Crystal & Space group & System & Method & Result \\
\hline
HfPdGe & P21/m & - & r²SCAN & magnetic moment 0.00 μB per atom \\
NaCaAlF6 & P321 & - & r²SCAN & bulk modulus 65 GPa \\
Mg2SeS & P-4m2 & - & G0W0@r2SCAN (with r2SCAN's spin-orbit coupling added) & theoretical least direct gap by G0W0 with spin-orbit coupling 4.81 eV; theoretical excess of the least direct gap over the band gap by G0W0 with spin-orbit coupling 0.00 eV \\
CuCd2GaTe4 & I-42m & - & HSEsol & magnetic moment 0.00 μB per atom \\
Sr3SbBO3 & P63/mmc & - & G0W0 with the Bethe-Salpeter equation (from r2SCAN) & theoretical optical gap by G0W0 and the Bethe-Salpeter equation 3.14 eV; energy of the lowest direct exciton by G0W0 and the Bethe-Salpeter equation 3.19 eV; theoretical binding energy of the exciton that the optical gap counts 0.59 eV \\
CrZr31N32 & Pm-3m & - & r²SCAN & density 7.21 g/cm³; energy above competing phases 29 meV/atom; cohesive energy 7.09 eV/atom; states at Fermi level 0.33 per eV per atom \\
wurtz-stannite AgCd2GaS4 & - & - & r²SCAN & shear modulus 19 GPa; Young's modulus 51 GPa \\
CuZn2GaTe4 & I-42m & Sn_Te & the study of a defect (r2SCAN, against HSE06's band edges) & defect's formation energy in mid-gap, under the growth that favours it 1.81 eV \\
CaCu2Zn9 & I41/amd & - & r²SCAN & volume 15.0 Å³ per atom \\
Ca3Si2P4 & P21/c & (10-1) surface plane & r²SCAN & ionization energy 4.45 eV \\
Sc8As4Se3 & C2/m & (001) surface plane & r²SCAN & adsorption energy of whole NH3 in r2SCAN -1.02 eV \\
Ba2GeP2 & P21/c & - & r2SCAN+rVV10 & density 4.62 g/cm³; energy above competing phases -32 meV/atom; cohesive energy 4.19 eV/atom \\
CaZn2Ga & Amm2 & - & r²SCAN & magnetic moment 0.00 μB per atom \\
NaBi5Ta4O18 & Cm & - & r2SCAN+rVV10 & bulk modulus 82 GPa \\
CoCd3In8Sn4As16 & I-4m2 & - & HSE & theoretical band gap 0.59 eV \\
VFe3Si2 & C2/m & (100) surface & r²SCAN & work function 4.53 eV \\